Calculated properties

Task: estimate the LDA result for GePb5C5Sn (Pmm2).
Answer: density of states N(E) averaged over approximately EF ± 0.4 eV 0.174 states/eV per atom

Q: What does PBEsol give for monoclinic manganese(II) oxide (No. 8) (at 4 GPa)?
A: The largest single-site spin moment (m_max) is 3.960 μB.
Measurements on MnO (Fm-3m) at ambient pressure find an ordered moment of 4.79 μB (for Mn).

Task: estimate the HSE06 result for trigonal SrGaSiH (No. 156) (-2.4% biaxial strain in the (10-10) plane).
Answer: computed smallest direct gap 1.627 eV, energy relative to the unstrained structure 8.541 meV per atom and average in-plane stress (σxx + σyy)/2 (tensile > 0) -3.106 GPa

Q: What does HSE06 give for Ca4TiSiO8 (Cmmm)?
A: The computed band gap Eg is 4.46 eV.

Q: What does r2SCAN give for triclinic Ag5Zn2 (No. 2)?
A: The atomic volume is 16.4 Å³ per atom.

Q: What does PBEsol give for Ru3GaGe2 (P-6m2)?
A: The atomic volume is 16.4 Å³ per atom.

Task: estimate the LDA result for a nanosheet of ordered MoSSe0.5Te0.5 (+0.8% biaxial strain in its plane) (remark: doubtful).
Answer: reciprocal of the direction-averaged inverse hole effective mass 0.684 m₀

Task: estimate the LC-ωPBE result for cubic Sr3NiO4 (No. 221) (remark: not the ground state).
Answer: computed band gap Eg 7.40 eV